When a neutral lithium vacancy in Li₂O (Fm-3m) (Li-rich growth conditions) is calculated with r²SCAN, the defect formation energy is 3.86 eV.
We ran r²SCAN on a neutral nitrogen vacancy in HgThN (P2₁/m) (N-rich growth conditions) and found that its defect formation energy is 3.44 eV.
When a neutral Ru vacancy in BaRu2Ge2 (Fddd) (Ru-rich) is calculated with r²SCAN, the defect formation energy is 1.41 eV.
We ran r2SCAN+rVV10 on a neutral Ag vacancy in rock-salt AgF (Fm-3m) (Ag-rich) and found that its defect formation energy is 0.87 eV.
When a neutral Au vacancy in K5AuAs2 (P63/mmc) (Au-rich) is calculated with r2SCAN+rVV10, the defect formation energy is 1.78 eV.
We ran r²SCAN on a neutral sulfur vacancy in Cu₂GaBS₄ (I-4) (S-rich growth conditions) and found that its defect formation energy is 2.82 eV.
When a neutral oxygen vacancy in MgSc₂Zr₄O₁₂ (P-1) (O-rich growth conditions) is calculated with r²SCAN, the defect formation energy is 6.51 eV.
We ran r2SCAN+rVV10 on a neutral selenium vacancy in ordered Cd₀.₂Zn₀.₈Se (I-4) (Se-rich growth conditions) and found that its defect formation energy is 3.43 eV.
We ran r²SCAN on a neutral molybdenum vacancy in tetragonal BaMoO₄ (Mo-rich growth conditions) and found that its defect formation energy is 12.41 eV.
When a neutral niobium vacancy in NbO (Pm-3m) (Nb-rich growth conditions) is calculated with r²SCAN, the defect formation energy is 1.58 eV.
When a neutral germanium vacancy in Hf₂GeN (P6₃/mmc) (Ge-rich growth conditions) is calculated with r²SCAN, the defect formation energy is 1.73 eV.
When a neutral gallium vacancy in Ga₄SnSb₂Te (I-42m) (Ga-rich growth conditions) is calculated with r2SCAN+rVV10, the defect formation energy is 1.73 eV.
When a neutral oxygen vacancy in Be₂GeO₄ (R-3) (O-rich growth conditions) is calculated with r²SCAN, the defect formation energy is 4.65 eV.
We ran r²SCAN on a neutral zinc vacancy in ordered ZnGe₀.₅Si₀.₅P₂ (I-4) (Zn-rich growth conditions) and found that its defect formation energy is 3.42 eV.
When a neutral oxygen vacancy in ordered AgGa₀.₅Al₀.₅O₂ (P-3m1) (O-rich growth conditions) is calculated with r²SCAN, the defect formation energy is 4.17 eV.
We ran HSE06 on a neutral sulfur vacancy in Cd₂SiS₄ (I-42m) (S-rich growth conditions) and found that its defect formation energy is 2.75 eV.